- Ta2S5 [Pbam, #55], pressure: 3 GPa: PBEsol enthalpy relative to the Cmmm phase -50.12 meV atom⁻¹
- NbW [R-3m, #166], pressure: 12 GPa: LDA (VWN) (remark: doubtful: it includes the strain energy of another functional's geometry) enthalpy relative to the Cmmm phase 533.0 meV atom⁻¹
- indium orthoniobate [I4_1md, #109], pressure: 15 GPa: PBEsol enthalpy relative to the Cmmm phase 23.51 meV atom⁻¹
- CoCu [R-3m], at 10 GPa: PBE (remark: doubtful: it includes the strain energy of another functional's geometry) enthalpy relative to the Cmmm phase -57.07 meV atom⁻¹